{"compound": "c-BN", "system": "P dopant on a B site, neutral charge state", "method": "r2SCAN + T-matrix and Boltzmann transport", "remark": "this method missed its lab check", "defect density required to reduce the lattice thermal conductivity by 10% at 300 K [per cm³]": 5.1e+18, "defect density required to reduce the lattice thermal conductivity by 50% at 300 K [per cm³]": 7.6e+19}
{"compound": "amorphous In-Ga-Zn-O (In:Ga:Zn = 2:2:1)", "system": "O atom (bonded to 2 In and 2 Ga at 1.95 to 2.29 Å), melt-quench model no. 7, without defects", "method": "r2SCAN with semicore states", "remark": "such values missed their lab check; a learned potential made the glass", "¹⁷O quadrupole coupling C_Q (eQV_zz/h) [MHz]": 3.59}
{"compound": "Si(001)-(2×1):H surface", "system": "band of the bend of H bonded to two Si (mixed with the bend of SiH bonded to two Si; the higher in wavenumber of 2 such; one mode per cell) at the reacting site after the step H* + H* → H2(g) (with both atoms from the first of two neighbouring top atoms that aren't dimerised (SiH-H and SiH-H); each site atom also has an outer H), supercell cross-section 2.4 nm²", "method": "rev-vdW-DF2", "remark": "not checked against measurements; the product may have lower forms", "out-of-plane IR intensity per cell [km/mol]": 0.8}
{"compound": "the 180° domain wall on (10-10) in wurtzite Al0.833Sc0.167N", "system": "the zigzag inversion boundary IDB*, one random arrangement of 216 sites", "method": "PBEsol on r2SCAN+rVV10 geometries", "remark": "not checked against measurements", "domain wall energy [mJ/m²]": 197, "mean areal energy barrier for flat-wall motion over one step [mJ/m²]": 422}